compound; system; method; remark; result
V_O–Cl pair near the SiO2/GaN heterointerface on the polar faces; 0.7 Å from the Ga-face GaN (0001) interface (interface 1) into the amorphous SiO2; HISS; "one site in one model; includes a wider rearrangement of the stack; not checked against measurements"; "binding energy (positive if bound) relative to a free Cl atom (charge -1 before and after) 3.93 eV; binding energy (positive if bound) relative to a free Cl atom (Fermi level at the CBM of GaN) 3.93 eV"
a Ge dangling bond (backed by three O) with added Cl near the interface of nitrided GeO2 on Ge(001); 5.1 Å into the amorphous GeO2 from interface 1; HSE06; "one site in one model; the defect moves or rebonds away from this site; the site was built around H, so may be tight; a lower structure may be missing; not checked against measurements"; "binding energy (positive if bound) relative to a free Cl atom (Fermi level at the VBM of Ge) 3.29 eV; binding energy (positive if bound) relative to a free Cl atom (Fermi level at mid-gap of Ge) 3.62 eV"